Computed values

HSE06 hybrid DFT gives near-interfacial C_i defect in an a-Al2O3/a-InGa3Zn2O8 stack (0.8 Å into the amorphous InGa3Zn2O8 from interface 2, bonded to 1 Ga + 2 O at charge +2, bonded to 1 Ga + 1 In + 1 O at charge 0) (remark: one site in one model; includes a wider rearrangement of the stack; this method missed its lab check) an effective correlation energy U (charge +1) of -1.17 eV.
r²SCAN (VASP) predicts that oxygen occupying the carbon site at a triple Shockley fault with (5,3) stacking on the (0001) plane of hexagonal SiC in P6_3mc (4H polytype, Zhdanov numbers counted towards the Si face, charge 0) has a relaxation volume (far from the fault) of 2.7 Å³.